First-principles data

Crystal	Case	Functional	Ionization energy [eV]
GeS	sheet, under an in-plane biaxial strain of -1%	DFT-PBE	4.93